Calculated properties

According to HSE06@PBE, an isolated sheet of Bi2Sb4Se6Te3 (in-plane εxx = εyy = +2.4%) has a conduction band minimum below the vacuum level of 4.92 eV. At the PBE level, an isolated sheet of Br4CdPb (in-plane εxx = εyy = -0.5%) shows a conduction band minimum below the vacuum level of 3.87 eV. According to LDA, a sheet of GaAs has a conduction band minimum below the vacuum level of 5.14 eV. At the MS2 level, an isolated sheet of Sb2Se3 (in-plane εxx = εyy = +1%) shows a conduction band minimum below the vacuum level of 4.52 eV. According to PBE, an isolated sheet of In6S2Se3Te (in-plane εxx = εyy = +1.2%) (remark: doubtful) has a conduction band minimum below the vacuum level of 4.54 eV. At the PBE level, an isolated sheet of Se2W shows a conduction band minimum below the vacuum level of 3.56 eV. According to PBEsol, an isolated sheet of BeCl4Mg has a conduction band minimum below the vacuum level of 2.13 eV. According to PBE, an isolated sheet of HfS2Se2Zr (in-plane εxx = εyy = +3%) (remark: doubtful) has a conduction band minimum below the vacuum level of 5.07 eV. According to PBEsol, an isolated sheet of Hf3Se7TeZr (in-plane εxx = εyy = +4.8%) has a conduction band minimum below the vacuum level of 4.96 eV. According to PBE, a sheet of BiSb3Te6 has a conduction band minimum below the vacuum level of 4.24 eV. According to r²SCAN, an isolated sheet of Cl2Ge has a conduction band minimum below the vacuum level of 4.20 eV. At the PBE level, a sheet of MoW3S2Se6 (-1% biaxial strain in its plane) (remark: doubtful) shows a conduction band minimum below the vacuum level of 3.75 eV. At the PBEsol level, an isolated sheet of Mo2O8Zr (ΔL/L0 = +3.2% along the in-plane direction orthogonal to a shortest lattice vector, other dimensions clamped) shows a conduction band minimum below the vacuum level of 5.54 eV. At the PBE+D3(BJ) level, an isolated sheet of ordered InTe0.5Se0.5 (in-plane εxx = εyy = +2%) (remark: doubtful) shows a conduction band minimum below the vacuum level of 3.97 eV. According to HSE06, an isolated sheet of AlGa2S9Sb3 (remark: doubtful) has a conduction band minimum below the vacuum level of 4.76 eV. At the PBEsol+U level, an isolated sheet of Cl2Mn shows a conduction band minimum below the vacuum level of 3.29 eV.